Calculated properties

| compound | case | theory | remark | Zn 1s XPS binding energy shift (initial-state approximation) referenced to the mean of all Zn sites in the defect-free film [eV] | initial-state ΔBE(Zn 1s) vs. the same atom without the defect [eV] |
|---|---|---|---|---|---|
| amorphous In-Zn mixed oxide with a molar In-to-Zn ratio of 1:2 | Zn atom (bonded to 4 O; 3.79 Å from the defect) at an O vacancy (charge +2; the missing O was bonded to 1 In and 3 Zn; nearest metals Zn at 2.0 Å, Zn at 2.1 Å, Zn at 2.5 Å, In at 2.8 Å and In at 2.9 Å) | r²SCAN | not checked against measurements; a learned potential made the glass; includes a lasting rearrangement of the glass; without the cell's charged background, about 0.2 eV higher per unit of positive charge; with the core hole its sign may differ | 0.28 | 0.24 |
| amorphous Ga-Zn mixed oxide with a molar Ga-to-Zn ratio of 1:2 | Zn atom (bonded to 4 O; 3.65 Å from the defect) at interstitial H (charge +1; as a hydroxyl; nearest metals Zn at 2.3 Å, Zn at 2.4 Å, Ga at 2.5 Å, Zn at 2.5 Å and Zn at 2.5 Å) | r²SCAN | not checked against measurements; a learned potential made the glass; without the cell's charged background, about 0.2 eV higher per unit of positive charge; with the core hole its sign may differ | 0.39 | 0.09 |
| amorphous oxide with a metal composition of In:Ga:Zn = 1:1:4 | Zn atom (bonded to 4 O; 3.89 Å from the defect) at an O vacancy (charge 0; the missing O was bonded to 2 Ga and 2 Zn; nearest metals Ga at 1.5 Å, Ga at 1.6 Å, Zn at 2.5 Å, Zn at 2.8 Å and Zn at 3.3 Å) | r²SCAN | not checked against measurements; a learned potential made the glass; includes a lasting rearrangement of the glass; with the core hole its sign may differ | -0.11 | -0.16 |
| amorphous In-Zn mixed oxide with a molar In-to-Zn ratio of 1:5 | Zn atom (bonded to 5 O; to 4 O without the defect; 3.31 Å from the defect) at interstitial H (charge -1; as a hydroxyl; nearest metals Zn at 2.5 Å, Zn at 2.6 Å, Zn at 2.6 Å, Zn at 2.7 Å and In at 2.7 Å) | r²SCAN | not checked against measurements; a learned potential made the glass; it may ionize in a larger cell; metals trap two of the electrons, and in HSE06 such forms are almost never as stable as charge +1; includes a lasting rearrangement of the glass; without the cell's charged background, about 0.2 eV higher per unit of positive charge; with the core hole its sign may differ | -0.63 | -0.76 |